| formula | case | functional | remark | quadrupole coupling C_Q of ¹⁷O [MHz] |
|---|---|---|---|---|
| a-InGaZnO4 (cooling rate 270 K/ps) | O atom (bonded to 1 Ga and 2 Zn; 3.28 Å from the defect) at an O vacancy holding one H (charge +1; as H on metal; the missing O was bonded to 1 In and 3 Zn; nearest metals Zn at 1.9 Å, Zn at 1.9 Å, Zn at 2.3 Å, In at 2.4 Å and Ga at 3.6 Å) | LAK on r2SCAN geometries | such values missed their lab check; a learned potential made the glass | 3.54 |